DFT results

- reaction Mo(CH2CHCH2)Cp(CO)2* → Mo(cyclo[CCHCHCHCH])(CH2CHCH2)(CO)2* + H* on Mo(111): optB88-vdW//rev-vdW-DF2 (remark: the same calculation in rev-vdW-DF2 missed its lab check) forward barrier Ea,fwd, referenced to the adsorbed reactant 0.59 eV, Ea,app (from the gas-phase reactant) -3.05 eV
- the reaction SiHBr3* → SiHBr2* + Br* on Si-terminated tetragonal MoSi2(112): RPBE//rev-vdW-DF2 (remark: the reactant is unbound in this method, so this means little) forward barrier Ea,fwd, referenced to the adsorbed reactant 0.57 eV
- the reaction Ir(MeCp)(chd)* → Ir(cyclo[CH2CHCHCHCHCH])(MeCp)* + H* on Ir(111) precovered with 7.4 O per nm², 1.61 nm² cell, chd: 1,3-cyclohexadiene: optB88-vdW//rev-vdW-DF2 (remark: the same calculation in rev-vdW-DF2 missed its lab check on clean surfaces' barriers; an adsorbed state may be short-lived) forward barrier Ea,fwd, referenced to the adsorbed reactant 0.32 eV
- reaction Cu(CF3C(O)CC(CF3)O)(hfac)* → Cu(hfac)* + CF3C(O)CC(CF3)O* on Al-terminated θ-CuAl2(001), hfac: hexafluoroacetylacetonate: optB88-vdW//rev-vdW-DF2 (remark: the same calculation in rev-vdW-DF2 missed its lab check; the saddle has no imaginary mode on a rigid slab; the surface itself rearranges; further bonds break past the saddle) forward barrier Ea,fwd, referenced to the adsorbed reactant 0.72 eV